Calculated properties

Compound	Space group	System	Method	Result
ScInGa2O6	Cm	+1% (001) biaxial strain	DFT-PBE	longest O–neighbour distance in the first coordination sphere 2.252 Å; ε_zz (z normal to the (001) plane) -0.787 %
HfSnO4	Cmmm	-0.75% (001) biaxial strain	DFT-PBEsol	longest O–neighbour distance in the first coordination sphere 2.079 Å; ε_zz (z normal to the (001) plane) 0.509 %
beta′-molybdic oxide	P2_1/c	-1% (001) biaxial strain	DFT-PBEsol	longest O–neighbour distance in the first coordination sphere 1.894 Å; ε_zz (z normal to the (001) plane) 0.223 %
ordered Zr0.25Ti0.75O2	Cm	-2% (100) biaxial strain	DFT-PBE	longest O–neighbour distance in the first coordination sphere 2.188 Å; ε_zz (z normal to the (100) plane) 2.029 %
IrPtO4	Cmmm	-2% strain applied along the [100] axis	DFT-PBE	longest O–neighbour distance in the first coordination sphere 2.045 Å; mean transverse normal strain 0.363 %
YVO3	Imma	+1% strain applied along the [010] axis	DFT-PBEsol	longest O–neighbour distance in the first coordination sphere 2.197 Å; mean transverse normal strain -0.257 %
TaNb2VO10	Pm	under 4 GPa	DFT-PBEsol	longest O–neighbour distance in the first coordination sphere 2.169 Å; ΔV/V -2.244 %
pseudobrookite magnesium dititanate	-	-2% (100) biaxial strain	DFT-r2SCAN	longest O–neighbour distance in the first coordination sphere 2.146 Å; ε_zz (z normal to the (100) plane) 1.633 %
HfZr3O8	Pmm2	-0.8% uniaxial strain along [010]	DFT-PBEsol	longest O–neighbour distance in the first coordination sphere 2.589 Å; mean transverse normal strain 0.277 %
Sr2BiTaO6	Pmm2	at 2 GPa	DFT-PBEsol	longest O–neighbour distance in the first coordination sphere 2.358 Å; ΔV/V -3.134 %
lutetium disilicate	C2/m	+1.2% strain applied along the [100] axis	DFT-PBEsol	longest O–neighbour distance in the first coordination sphere 1.642 Å; mean transverse normal strain -0.408 %
post-perovskite calcium iridate	-	-0.8% (001) biaxial strain	DFT-PBEsol	longest O–neighbour distance in the first coordination sphere 2.028 Å; ε_zz (z normal to the (001) plane) 0.465 %